{"formula": "gaseous MoH2Cp2", "xc": "PBE0-D3(BJ)", "shortest Mo-C distance from center to ligand [Å]": 2.227, "longest distance from the central Mo to a coordinated C [Å]": 2.317, "Mo–H(ligand) bond length at the Mo centre [Å]": 1.674, "IAO atomic charge at the Mo centre [e]": 0.64, "Bader partial charge on the central molybdenum atom [e]": 1.28}
{"formula": "a-SiO2", "case": "one H2O molecule, single-cell bottleneck, center-to-nearest-atom distance 1.96 Å in the pristine glass, closest approach 2.01 Å between O and Si", "xc": "r2SCAN+rVV10", "remark": "this method missed its lab check on average over such films; a learned potential made the glass; what the saddle joins is unconfirmed; the barrier is only a lower bound for its path", "permeation energy barrier ΔE_perm (top of the easiest pathway through the glass, with the free gas as zero) [eV]": 0.14, "energy barrier for diffusion along the easiest path through the glass (highest point minus lowest-energy site) [eV]": 0.63, "ZPE correction to the activation energy of permeation [eV]": 0.13}
{"formula": "amorphous InZnO_x (In/Zn = 1/2)", "case": "Zn atom (bonded to 4 O; 3.54 Å from the defect) at interstitial H (charge -1; as H on metal; nearest metals Zn at 1.6 Å, Zn at 1.8 Å, Zn at 2.3 Å, Zn at 3.1 Å and In at 3.3 Å)", "xc": "r2SCAN meta-GGA", "remark": "not checked against measurements; a learned potential made the glass; usually not the lowest form at this charge; includes a lasting rearrangement of the glass; without the cell's charged background, about 0.2 eV higher per unit of positive charge; with the core hole its sign may differ", "initial-state Zn 1s core-level shift (CLS) from the mean Zn binding energy in the defect-free film [eV]": 0.02, "Zn 1s BE shift (initial state only, same atom, defective minus pristine) [eV]": 0.17}
{"formula": "gaseous SiH(OH)", "case": "name: hydrido(hydroxo)silicon", "xc": "ωB97M-V//ωB97X-D3(BJ)", "Si 3p character of the orbital vacated on vertical ionization [%]": 44, "Si 3s character of the orbital vacated on vertical ionization [%]": 26, "H 1s character of the orbital vacated on vertical ionization [%]": 15, "O 2p character of the orbital vacated on vertical ionization [%]": 11, "root-mean-square (RMS) radius of the orbital from which the electron is removed in vertical ionization [Å]": 1.6}
{"formula": "the gas-phase ligand exchange WOCl4 + Si2H6 → WH(O)Cl3 + SiH3SiH2Cl", "xc": "transition-state theory with Eckart tunneling on PW6B95-D3(BJ)//ωB97X-D3(BJ)", "remark": "not checked against measurements; part of the path wasn't followed, so the barrier may be higher", "log10 of the bimolecular rate constant in cm³/(molecule·s) at 100 °C (high-pressure limit)": -24.3, "log10 of the bimolecular rate constant in cm³/(molecule·s) at 200 °C (high-pressure limit)": -22.3, "log10 of the bimolecular rate constant in cm³/(molecule·s) at 300 °C (high-pressure limit)": -20.9, "log10 of the bimolecular rate constant in cm³/(molecule·s) at 400 °C (high-pressure limit)": -19.9}
{"formula": "Co-substituted m-phase Hf0.5Zr0.5O2 (P21/c) with a Co cation fraction of 6.25% and a compensating O-vacancy fraction of 3.12%", "case": "zero external stress, random alloy modelled by one Hf15Zr15Co2O62 SQS", "xc": "r2SCAN meta-GGA", "remark": "not checked against measurements", "average high-frequency dielectric constant ε∞": 4.67}
{"formula": "CdTe", "sg": "F-43m, cubic", "case": "I_Te at the (111) intrinsic stacking fault, q = +1", "xc": "r2SCAN meta-GGA", "remark": "not checked against measurements", "dopant segregation energy at the site closest to the fault plane, taken from the side of the polar fault with the lower dopant energy, negative values meaning segregation is favored [eV]": -0.004, "minimum segregation energy over sites near the planar fault, for the side of the polar fault on which the defect has the lower energy, negative if bound to the fault [eV]": -0.007}
{"formula": "*SiClF → *SiF + *Cl on C54-TiSi2(111) (Si-terminated)", "xc": "harmonic transition-state theory on rev-vdW-DF2", "remark": "this method missed its lab check on barriers; the saddle has no imaginary mode on a rigid slab; the surface itself rearranges", "log10 k_fwd (s⁻¹) at 200 °C": 6.8, "log10 k_fwd (s⁻¹) at 300 °C": 7.7, "log10 k_fwd (s⁻¹) at 400 °C": 8.4, "log10 of the site-normalized backward rate constant in s⁻¹ at unit coverages, 300 °C": 10.2}
{"formula": "AlH3(N(CH3)3)* → AlH3* + N(CH3)3* on the Ru(0001) surface", "xc": "harmonic transition-state theory on r2SCAN+rVV10//rev-vdW-DF2", "remark": "the same calculation in rev-vdW-DF2 missed its lab check on barriers; it probably has a faster way to split", "log10 k_fwd (s⁻¹) at 200 °C": -2.2, "log10 k_fwd (s⁻¹) at 300 °C": 0.7, "log10 k_fwd (s⁻¹) at 400 °C": 2.7, "log10 of the site-normalized backward rate constant in s⁻¹ at unit coverages, 300 °C": 5.5, "base-10 logarithm of the reactive sticking coefficient at 300 °C": 0.0}
{"formula": "the gas-phase ion-pair formation e⁻ + PbO → Pb⁺ + O⁻ + e⁻", "xc": "r2SCAN-D4//ωB97X-D3(BJ)", "remark": "not checked against measurements", "thermochemical threshold at 0 K [eV]": 9.72}
{"formula": "gaseous PHEt", "case": "name: ethylhydridophosphorus", "xc": "PBE0-D3(BJ)//ωB97X-D3(BJ)", "remark": "not checked against measurements", "first vertical ionization energy [eV]": 8.81, "adiabatic ionisation potential (AIP) for forming the rearranged cation [eV]": 7.92, "vertical first electron affinity [eV]": 0.74, "EA_adiab [eV]": 0.87, "anion VDE [eV]": 0.88}
{"formula": "La/Ta co-substituted Pca2₁ ZrO2 (La on 12.5% of cation sites, Ta on 12.5% of cation sites)", "case": "zero external stress, random alloy modelled by one Zr24La4Ta4O64 SQS", "xc": "r2SCAN meta-GGA", "remark": "the polar phase is strongly distorted", "mean static k value at fixed strain": 38.1, "εaa(0) at fixed strain, a being the long axis": 23.6, "static dielectric constant along b at fixed strain": 39.6, "εcc(0) at fixed strain, c being the polar axis": 51.0}